{"formula": "a-Al2O3 (7.2 OH/nm²)", "case": "reaction OH* + phenol → OPh* + H2O, 1.11 nm² cell, gas at 10 Pa", "xc": "transition-state theory on optB88-vdW//r2SCAN+rVV10", "remark": "r2SCAN+rVV10 missed its lab check on sticking probabilities; includes a surface proton's move; one patch of a glass that a learned potential made; the slab has a lower form", "Arrhenius activation energy of the surface reaction starting from the adsorbed state at 250 °C [eV]": 0.79, "log10[k(250 °C)/s⁻¹] for the adsorbed precursor state reacting": 5.0}
{"formula": "clean (0001) facet of Ru", "case": "reaction AlMe3 → AlMe2* + Me* (AlMe3 = trimethylaluminium) at a full inhibitor layer of (dimethylamino)trimethylsilane (bound by SiMe3(NMe2) → SiC5H14N* + ½ H2; 1.9 per nm²), 1.57 nm² cell, gas at 10 Pa", "xc": "transition-state theory on rev-vdW-DF2//r2SCAN+rVV10", "remark": "not checked against measurements; from a constrained structure, not a true saddle; other bonds change too; the inhibitors move aside, over an unknown barrier; the top may be a constrained point on the way into the layer; with estimated vibrations", "Arrhenius activation energy of the surface reaction starting from the adsorbed state at 250 °C [eV]": 0.52, "log10[k(250 °C)/s⁻¹] for the adsorbed precursor state reacting": 8.5, "log10 of the reverse rate constant in s⁻¹ at 250 °C": 0.6, "log10 of the site-normalized forward reaction rate in s⁻¹ at 250 °C, treating the reaction as irreversible": 0.6}
{"formula": "a-Si3N4 with an areal density of 4.3 per nm² for NH2 and 4.3 per nm² for NH", "case": "reaction N-H* + Hf(MeCp)2Me(OMe) → N-Hf(MeCp)2Me* + MeOH (Hf(MeCp)2Me(OMe) = methoxo(methyl)bis(methylcyclopentadienyl)hafnium), 1.16 nm² cell, gas at 10 Pa", "xc": "transition-state theory on HSE06-D3(BJ)//r2SCAN+rVV10", "remark": "r2SCAN+rVV10 missed its lab check on sticking probabilities; its edge-sharing tetrahedra may be unusually reactive; one patch of a glass that a learned potential made; the slab has a lower form", "Arrhenius activation energy of the surface reaction starting from the adsorbed state at 250 °C [eV]": 0.89, "log10[k(250 °C)/s⁻¹] for the adsorbed precursor state reacting": 2.2, "log10 of the reverse rate constant in s⁻¹ at 250 °C": 9.5, "log10 of the reaction probability per surface collision at 250 °C": -7.0}
{"formula": "a-SiO2 (4.1 OH/nm²)", "case": "reaction O-H* + AlMe3 → O-AlMe2* + CH4 (AlMe3 = trimethylaluminium) at a full inhibitor layer of bis(dimethylamino)dimethylsilane (bound by SiMe2(NMe2)2 + H* → SiC4H12N* + C2H7N; 2.1 per nm²), less one molecule per cell,, 1.45 nm² cell, gas at 10 Pa", "xc": "transition-state theory on rev-vdW-DF2//r2SCAN+rVV10", "remark": "not checked against measurements; one patch of a glass that a learned potential made; the reference layer relaxed to a lower form; the slab has a lower form; with estimated vibrations", "Arrhenius activation energy of the surface reaction starting from the adsorbed state at 250 °C [eV]": 0.73, "log10[k(250 °C)/s⁻¹] for the adsorbed precursor state reacting": 6.1, "log10 of the reverse rate constant in s⁻¹ at 250 °C": -4.1, "Ea for desorption of the gaseous product (Arrhenius, 250 °C) [eV]": 0.04, "log10 of the desorption rate constant of the gaseous product in s⁻¹ at 250 °C": 12.5, "log10 of the reaction probability per surface collision at 250 °C": -2.3}
{"formula": "clean (111) facet of Cu", "case": "reaction RuCp2 → C10H9Ru* + H* (by C-H scission; RuCp2 = bis(cyclopentadienyl)ruthenium) at a full inhibitor layer of butanethiol (bound by BuSH → C4H9S* + ½ H2; 6.1 per nm²), less one molecule per cell,, 1.48 nm² cell, gas at 10 Pa", "xc": "transition-state theory on optB88-vdW//r2SCAN+rVV10", "remark": "not checked against measurements; with estimated vibrations", "Arrhenius activation energy of the surface reaction starting from the adsorbed state at 250 °C [eV]": 2.33, "log10[k(250 °C)/s⁻¹] for the adsorbed precursor state reacting": -9.7, "log10 of the reverse rate constant in s⁻¹ at 250 °C": 8.5, "log10 of the reaction probability per surface collision at 250 °C": -22.5}
{"formula": "clean (110) facet of W", "case": "reaction Hf(NEtMe)4 → C12H31HfN4* + H* (by C-H scission; Hf(NEtMe)4 = tetrakis(ethylmethylamido)hafnium) at a full inhibitor layer of aniline (bound by aniline → C6H6N* + ½ H2; 2.0 per nm²), less one molecule per cell,, 1.48 nm² cell, gas at 10 Pa", "xc": "transition-state theory on r2SCAN+rVV10", "remark": "not checked against measurements; an unconfirmed saddle; with estimated vibrations", "Arrhenius activation energy of the surface reaction starting from the adsorbed state at 250 °C [eV]": 0.30, "log10 of the attempt frequency for reaction from the adsorbed state in s⁻¹ at 250 °C": 13.1, "log10[k(250 °C)/s⁻¹] for the adsorbed precursor state reacting": 10.2, "log10 of the reverse rate constant in s⁻¹ at 250 °C": 3.2, "log10 of the reaction probability per surface collision at 250 °C": 0.0}
{"formula": "wz-CoO(0001) with 5.7 bridging OH nm⁻², as a model of the native oxide on cobalt", "case": "reaction MoCl5 → MoCl4* + Cl*, 1.40 nm² cell, gas at 10 Pa", "xc": "transition-state theory on optB88-vdW//r2SCAN+rVV10", "remark": "r2SCAN+rVV10 missed its lab check on sticking probabilities; a higher saddle may lie on the way; a lower path may exist; includes a rearrangement of the surface; other bonds change too; this method nearly closes the oxide's gap", "Arrhenius activation energy of the surface reaction starting from the adsorbed state at 250 °C [eV]": 0.34, "log10[k(250 °C)/s⁻¹] for the adsorbed precursor state reacting": 9.5, "log10 of the site-normalized forward reaction rate in s⁻¹ at 250 °C, treating the reaction as irreversible": 4.1}
{"formula": "clean (110) facet of Mo", "case": "reaction Mo(NMe2)4 → C8H23MoN4* + H* (by C-H scission; Mo(NMe2)4 = tetrakis(dimethylamido)molybdenum) at a full inhibitor layer of acetylacetone (enol) (bound by Hacac → C5H7O2* + ½ H2; 3.3 per nm²), less one molecule per cell,, 1.54 nm² cell, gas at 10 Pa", "xc": "transition-state theory on optB88-vdW//r2SCAN+rVV10", "remark": "not checked against measurements; an unconfirmed saddle; with estimated vibrations", "Arrhenius activation energy of the surface reaction starting from the adsorbed state at 250 °C [eV]": 0.90, "log10[k(250 °C)/s⁻¹] for the adsorbed precursor state reacting": 0.7, "log10 of the reverse rate constant in s⁻¹ at 250 °C": 3.3, "log10 of the reaction probability per surface collision at 250 °C": -8.2}
{"formula": "a-TiO2 (4.1 OH/nm²)", "case": "reaction O-H* + Ru(chd)(CO)3 → O-Ru(CO)3(chd·H)* (Ru(chd)(CO)3 = tricarbonyl(1,3-cyclohexadiene)ruthenium), 1.46 nm² cell, gas at 10 Pa", "xc": "transition-state theory on optB88-vdW//r2SCAN+rVV10", "remark": "r2SCAN+rVV10 missed its lab check on sticking probabilities; one patch of a glass that a learned potential made", "Arrhenius activation energy of the surface reaction starting from the adsorbed state at 250 °C [eV]": 0.81, "log10[k(250 °C)/s⁻¹] for the adsorbed precursor state reacting": 4.2, "log10 of the reverse rate constant in s⁻¹ at 250 °C": 5.2, "log10 of the site-normalized forward reaction rate in s⁻¹ at 250 °C, treating the reaction as irreversible": -0.1}
{"formula": "a-Ta2O5 (4.7 OH/nm²)", "case": "reaction [C6H6N]* + MoCl5 → Cl* + [C6H6N]MoCl4 at a full inhibitor layer of aniline (bound by aniline + OH* → C6H6N* + H2O; 3.9 per nm²), less one molecule per cell,, 1.27 nm² cell, gas at 10 Pa", "xc": "transition-state theory on HSE06-D3(BJ)//r2SCAN+rVV10", "remark": "not checked against measurements; an unconfirmed saddle; one patch of a glass that a learned potential made; the adsorbed precursor is ionized, so this holds only at about one per cell; the slab has a lower form; with estimated vibrations", "Arrhenius activation energy of the surface reaction starting from the adsorbed state at 400 °C [eV]": 0.38, "log10[k(400 °C)/s⁻¹] for the adsorbed precursor state reacting": 9.2}
{"formula": "amorphous HfO2 with 6.7 OH per nm²", "case": "reaction O-H* + SiMe2(tBu)(NMe2) → O-SiMe2(tBu)* + HNMe2 (SiMe2(tBu)(NMe2) = (tert-butyl)(dimethylamino)dimethylsilane), 1.19 nm² cell, gas at 10 Pa", "xc": "transition-state theory on HSE06-D3(BJ)//r2SCAN+rVV10", "remark": "r2SCAN+rVV10 missed its lab check on sticking probabilities; one patch of a glass that a learned potential made", "Arrhenius activation energy of the surface reaction starting from the adsorbed state at 250 °C [eV]": 1.54, "log10[k(250 °C)/s⁻¹] for the adsorbed precursor state reacting": -3.8, "log10 of the reverse rate constant in s⁻¹ at 250 °C": -6.1, "log10 of the reaction probability per surface collision at 250 °C": -11.4}
{"formula": "m-ZrO2(-111) hydroxylated with 4.5 bridging OH nm⁻²", "case": "reaction C5H7O2* + H2O → Hacac + OH* at a full inhibitor layer of acetylacetone (enol) (bound by Hacac + OH* → C5H7O2* + H2O; 3.0 per nm²), 1.33 nm² cell, gas at 10 Pa", "xc": "transition-state theory on rev-vdW-DF2//r2SCAN+rVV10", "remark": "r2SCAN+rVV10 missed its lab check on layers' densities and losses; an upper limit", "Arrhenius activation energy of the surface reaction starting from the adsorbed state at 250 °C [eV]": 1.42, "log10[k(250 °C)/s⁻¹] for the adsorbed precursor state reacting": -1.2, "log10 of the reaction probability per surface collision at 250 °C": -12.0}
{"formula": "AlN(0001) with 3/4 ML NH2 and 1/4 ML NH3 on the top-layer Al atoms", "case": "reaction NH2* + butanal → N=C4H8* + H2O, 1.00 nm² cell, gas at 10 Pa", "xc": "transition-state theory on HSE06-D3(BJ)//r2SCAN+rVV10", "remark": "r2SCAN+rVV10 missed its lab check on sticking probabilities; a higher saddle may lie on the way; a lower path may exist; a lower, reacted state exists; other bonds change too; the polar slab has an unscreened field; with estimated vibrations", "Arrhenius activation energy of the surface reaction starting from the adsorbed state at 250 °C [eV]": 1.95, "log10[k(250 °C)/s⁻¹] for the adsorbed precursor state reacting": -8.1, "log10 of the reverse rate constant in s⁻¹ at 250 °C": -3.1, "log10 of the reaction probability per surface collision at 250 °C": -21.1}
{"formula": "bare (001) face of TiSi2 in the C54 structure (Strukturbericht notation)", "case": "reaction hexyne → C6H9* + H* (by C-H scission; hexyne = 3-hexyne), 1.57 nm² cell, gas at 10 Pa", "xc": "transition-state theory on optB88-vdW//r2SCAN+rVV10", "remark": "r2SCAN+rVV10 missed its lab check on sticking probabilities; the adsorbed molecule has a nearly broken bond; the slab has a lower form", "Arrhenius activation energy of the surface reaction starting from the adsorbed state at 250 °C [eV]": 0.52, "log10[k(250 °C)/s⁻¹] for the adsorbed precursor state reacting": 8.1}
{"formula": "OH-covered Cu2O(100) (5.6 bridging OH per nm²), a model for native Cu oxide", "case": "reaction [C4H9O3P]H* + HfCl4 → [C4H9O3P]HfCl3* + HCl at a full inhibitor layer of butylphosphonic acid (bound by BuPO3H2 + OH* → PC4H10O3* + H2O; 5.6 per nm²), 1.43 nm² cell, gas at 10 Pa", "xc": "transition-state theory on optB88-vdW//r2SCAN+rVV10", "remark": "not checked against measurements; from a constrained structure, not a true saddle; with estimated vibrations", "Arrhenius activation energy of the surface reaction starting from the adsorbed state at 250 °C [eV]": 4.37, "log10[k(250 °C)/s⁻¹] for the adsorbed precursor state reacting": -29.6, "log10 of the reaction probability per surface collision at 250 °C": -43.1}
{"formula": "clean (0001) facet of Co", "case": "reaction Hf(NMe2)4 → C8H23HfN4* + H* (by C-H scission; Hf(NMe2)4 = tetrakis(dimethylamido)hafnium) at a full inhibitor layer of (dimethylamino)trimethylsilane (bound by SiMe3(NMe2) → SiC5H14N* + ½ H2; 2.0 per nm²), 1.47 nm² cell, gas at 10 Pa", "xc": "transition-state theory on optB88-vdW//r2SCAN+rVV10", "remark": "not checked against measurements; an unconfirmed saddle; the inhibitors move aside, over an unknown barrier; with estimated vibrations", "Arrhenius activation energy of the surface reaction starting from the adsorbed state at 250 °C [eV]": 1.04, "log10[k(250 °C)/s⁻¹] for the adsorbed precursor state reacting": -0.1, "log10 of the reverse rate constant in s⁻¹ at 250 °C": 9.2, "log10 of the reaction probability per surface collision at 250 °C": -9.7}